| formula | functional | remark | segregation energy from the same defect in bulk NiSi2 (negative if bound) [eV] |
|---|---|---|---|
| diffusion of the pair of substitutional P and a vacancy on Si sites along the Σ5 (310)[001] symmetric tilt grain boundary in fluorite NiSi2 | RPBE | not checked against measurements | -0.70 |